Calculated properties

At the rev-vdW-DF2 level, solid Hf2(thd)2(OiPr)6 (molecular crystal, space group P1̄, Z = 1 per primitive cell, ordered model of a disordered crystal) shows a mean r(Hf–O) of 2.083 Å, an average Hf-Hf separation across bridges of 3.450 Å, a nearest H–H distance between neighbouring molecules of 2.23 Å, a closest approach of carbon and hydrogen atoms in different molecules of 2.91 Å and a nearest C–C distance between neighbouring molecules of 3.57 Å.